DFT-r2SCAN run on V3GeC2 (P63/mmc) finished: cell volume per atom = 11 Å³/atom
DFT-r2SCAN run on NbKAs2O8(001) (P21/c) finished: surface formation energy = 0.3 J/m^2
DFT-r2SCAN run on TaAuSr2O6(12-1) (P21/m) finished: surface formation energy = 1.1 J/m^2
DFT-r2SCAN run on ZrTaC2 (I41/amd) finished: theoretical density = 10.27 g/cc, energy relative to competing phases = 31 meV atom⁻¹, cohesion energy = 8.09 eV atom⁻¹, density of states at the Fermi level = 0.28 per eV per atom
r2SCAN+rVV10 run on Cd2HgS3 (Cmc21), temperature: 300 finished: c-axis lattice thermal conductivity at 300 K from the Boltzmann transport equation with r2SCAN = 1.44 W/m·K
the Bethe-Salpeter equation for an X-ray absorption spectrum (on r2SCAN's bands) run on alpha-BaZrP2O8 finished: BSE absorption cross-section at the first P K-edge peak = 0.18 Mb
HSE06, on the structure from r2SCAN, of the electrons alone, at long wavelengths run on MnCaO2 (R-3m) finished: Δn = 0.022, refractive index = 1.965
phonons alone in r2SCAN, at 300 K run on Zr4C3N (R-3m), spin-orbit: if heavy finished: phonon-limited electrical resistivity at 300 K (r2SCAN, including any spin-orbit correction) = 13.71 micro-ohm cm, electron mean free path λ at 300 K (r2SCAN, with any SOC correction) = 16.9 nm
DFT-r2SCAN run on Ni3Se8 (R-3) (remark: the magnetic order is undecided) finished: maximum atomic magnetic moment μ_max = 1.01 Bohr magnetons, magnetic polarization J = 0.05 T, abs((N_↑ − N_↓)/(N_↑ + N_↓)) at EF = 40 %, energy of the lowest non-ferromagnetic order relative to the ferromagnetic state = -45 meV per magnetic atom
DFT-r2SCAN run on CaPdCd2 (Pnma) finished: modulus of rigidity = 22 GPa, elastic modulus = 60 GPa
r2SCAN, with independent particles run on Pd2NdO4 (I41/a) finished: optical constant k of the film at 193 nm = 1.05, film n at 193 nm = 1.98, layer thickness d (OD = 3, λ = 193 nm) = 101 nm
an optimally tuned hybrid (PBE-based, with a spin-orbit correction) run on HgZn3Te4 (Pmn21) finished: calculated difference between the minimum direct gap and the fundamental gap with the optimally tuned hybrid functional = 0.00 eV